Calculations on the (10-10) surface of YSc3Ni4 (R-3m) (t_film = 6.4 Å) with DFT-r2SCAN yield an electronic density of states near the Fermi level (within about 0.2 eV) of 0.776 states/eV per atom.